compound & symmetry & functional & C44 [GPa] & Poisson's ratio from the Hill-averaged bulk and shear moduli & Vickers hardness predicted by an empirical model [GPa] & speed of sound (longitudinal, polycrystalline) [km s⁻¹] & isotropic aggregate VS [km s⁻¹] & Debye temperature ΘD from the average sound velocity [K] \\
\hline
ordered AlP0.25As0.5Sb0.25 & I-42m & PET-OMat-S (machine-learned potential) & 48.95 & 0.259 & 5.629 & 5.718 & 3.261 & 372.5 \\